## TaIr [Pmma], Cd dopant on an Ir site (site 2 of 2), 1-in-12 replacement
r2SCAN results
ΔE_sub: 2.40 eV

## ordered CdS0.5Te0.5 [P3m1], As dopant on a S site (site 2 of 3), 1-in-9 replacement
WC results
remark: doubtful: it includes the strain energy of another functional's geometry
ΔE_sub: 1.67 eV

## TiCoNi2Al4 [P4/mmm], Nb substituting for Ti, 1 in 4
PBEsol results
ΔE_sub: 0.44 eV

## Ta2CrC3 [P-3m1], Hf dopant on a Cr site, 1-in-8 replacement
r2SCAN results
remark: doubtful: two programs disagree under PBEsol
ΔE_sub: -2.11 eV